Calculated properties

formula & system & functional & remark & result \\
\hline
Cl segregant at the Al-terminated Cu(111)/α-Al$_{2}$O$_{3}$(0001) coincidence interface & most favorable segregation site, 1 solute per 0.72 nm², supercell with 13:4 surface cells, rotation angle 13.9°, in-plane strains in Al$_{2}$O$_{3}$ of -4.2% and -4.2% & DFT (r2SCAN) & an idealized interface, with no sites tried inside the Al2O3 & distance from the Cl solute to the nearest Al atom 2.22 Å; distance from the Cl solute to the nearest Cu atom 2.46 Å; distance from the Cl solute to the nearest O atom 2.98 Å; net Bader charge of the Cl solute -0.75 e; Voronoi volume of the Cl solute 15.8 Å^3 \\
Cl substituting for Al at the Σ5 (310)[001] symmetric tilt grain boundary in θ-CuAl$_{2}$ & solute at its minimum-energy site, area per solute 0.91 nm² & DFT (r2SCAN) & - & distance from the Cl solute to the nearest Al atom 2.43 Å; net Bader charge of the Cl solute -1.07 e; Voronoi volume of the Cl solute 18.3 Å^3 \\